DFT results

Task: estimate the r²SCAN+rVV10 with the gap of HSE06, with independent particles result for Ga3AlSb4 [P-43m].
Answer: Im(ñ) of the film at 193 nm 2.58 and index of refraction of the film at 193 nm 0.95